Computed values

compound	space group	method	result
Al1 Pd2 Zr2	C2/c	DFT-r2SCAN	energy width ΔE of the hyperbolic window 0.00 eV; average interband ε₂ between 800 and 2500 nm 50
Ba3 O9 Sc1 U2	Cm	r2SCAN+U	main component Vzz of the EFG tensor at Sc -0.89 ×10²¹ V/m²; quadrupole asymmetry parameter for scandium 0.15; absolute value of the nuclear quadrupole coupling constant of scandium 4.73 MHz; highest Sc NQR frequency 1.01 MHz
Mn1 S4 Zr1	P2/m	r2SCAN+rVV10	formation energy from the elements -1.2 eV/atom
In1 La6 Sn1	P4/mmm	DFT-r2SCAN	reflectance at 450 nm 58 %; reflectance at 550 nm 62 %; reflectance at 633 nm 65 %; reflectance at 650 nm 65 %